Calculated properties

Formula & Space group & System & Method & Result & expt. \\
\hline
LiSb$_3$O$_8$ & P2$_1$/c & - & HSE06 & calculated band gap 3.04 eV & - \\
NdRh3Si2 & P6/mmm & - & r²SCAN & interband ε2 (3 eV) 11; interband ε2 (5 eV) 6.5 & - \\
SrCdTc2O8 & I-4 & - & r²SCAN & electron density of states mass 0.83 m_e; effective density of conduction states at 300 K 1.9e+19 per cm³; distance to the next conduction band of its spin 0.27 eV; distance to the conduction bottom of the other spin 0.28 eV; hole mass 7.0 m_e; hole density of states mass 13 m_e & - \\
SrYBi & I4/mmm & - & r2SCAN+rVV10 & states at Fermi level with spin-orbit coupling 0.53 per eV per atom & - \\
RbTl2AsBr6 & R-3 & - & r2SCAN+rVV10 & energy of formation -0.93 eV/atom & - \\
NaLiScF$_5$ & C2/c & - & r²SCAN & electron mass (at 2° from c) 2.2 m_e; electron mass (at 2° from the normal to the bc plane) 23 m_e & - \\
Y$_6$P$_5$Se & C2/m & - & r²SCAN & elastic constant (C11) 170 GPa; elastic constant (C12) 42.9 GPa; elastic constant (C13) 55.7 GPa; elastic constant (C22) 172 GPa; elastic constant (C23) 56.3 GPa; elastic constant (C33) 158 GPa & - \\
Ag5Au6Zn & Cmmm & - & r²SCAN & wavelength (dip in reflectance) 440 nm; reflectance (dip in reflectance) 43 % & - \\
PbGdF5 & C2/c & 155Gd Mössbauer spectrum & r²SCAN & isomer shift against a source in SmPd3 (Gd) 0.59 mm/s; quadrupole coupling (Gd) 4.95 mm/s; field gradient Vzz (Gd) 11.2 ×10²¹ V/m²; field gradient's asymmetry (Gd) 0.00 & - \\
mercury(II) iodide (HgI$_2$) & I4$_1$/amd & - & r2SCAN+rVV10 & energy above hull 0.0 meV/atom; cohesive energy 1.54 eV/atom; density 6.25 g/cm³; formation energy with spin-orbit coupling -0.328 eV/atom & HgI2 (P42/nmc): cohesive energy = 1.31 eV per atom (heats of formation), density = 6360 kg/m³ (298 K); HgI2 (tetragonal, P42/nmc): formation enthalpy = -105.4 kJ/mol (298 K) \\
TaCr$_4$Al & F$\bar{4}$3m & - & r²SCAN & absorption of a small sphere in water (400 to 700 nm) 10 μm²/μm³; absorption of a small sphere in water (700 to 1350 nm) 2.3 μm²/μm³ & - \\
Hf2FeNiIr2Al2 & P-4m2 & - & r²SCAN & calculated band gap 0.00 eV & - \\
Bi$_{13}$O$_{20}$ & I23 & - & r²SCAN & gap slope with pressure -14.9 meV/GPa; calculated gap slope with log volume 0.86 eV; calculated least direct gap slope with log volume 4.68 eV; hydrostatic bulk modulus 57.8 GPa & - \\
C16H14OS & Pc & - & r2SCAN+rVV10 & volume 9.5 Å³/atom & - \\
CsRhH$_4$ & C2/c & - & r²SCAN & energy of formation -0.23 eV/atom & - \\
Ba2RhTaO6 & P63/mmc & - & r2SCAN shifted to the HSE06 gap & onset of direct absorption at 1 per μm 3.85 eV; calculated onset above band gap 0.17 eV; onset of direct absorption at 10 per μm 4.40 eV; direct absorption at 589 nm 0.00 per μm; efficiency of an ideal solar cell 0.5 μm thick by direct absorption 0.2 % & - \\
C12H16Cl3Cu3N4 & P-1 & - & r2SCAN+rVV10 & nearest neighbours (H–C) 1.08 Å; nearest neighbours (N–C) 1.34 Å; nearest neighbours (N–Cu) 1.91 Å; nearest neighbours (Cu–Cl) 2.24 Å & - \\
LaHfIn$_6$ & P4/mmm & - & r²SCAN & volume 24.5 Å³/atom & - \\
Na$_4$Sn$_2$Si$_3$O$_{12}$ & R$\bar{3}$c & 119Sn Mössbauer spectroscopy & r²SCAN & isomer shift against CaSnO3 or SnO2 (Sn) -0.18 mm/s; quadrupole splitting (Sn) -0.26 mm/s; field gradient Vzz (Sn) 3.18 ×10²¹ V/m²; field gradient's asymmetry (Sn) 0.00 & - \\
ludwigite-type Cu$_2$FeO$_2$(BO$_3$) & - & - & r2SCAN+U & mean Bader charge (Cu) 1.23 e; mean Bader charge (Fe) 1.95 e; mean Bader charge (B) 2.41 e; mean Bader charge (O) -1.37 e & - \\
CaGa4O7 & Pmn21 & - & r²SCAN & shear modulus 15.4 GPa; Young's modulus 36.9 GPa; Poisson ratio 0.20; density 4.21 g/cm³; hydrostatic bulk modulus 18.7 GPa; universal anisotropy index 2.5 & - \\
Eu$_2$F$_5$ & C2/c & - & r²SCAN & magnetisation 1.50 T; spin polarisation at Fermi level 100 % & - \\
Sn$_2$PoSe$_6$ & C2/m & - & HSE06 & calculated band gap 1.07 eV & - \\
La$_5$Te$_4$S & I4/mmm & - & r2SCAN+rVV10 & bulk modulus 63 GPa & - \\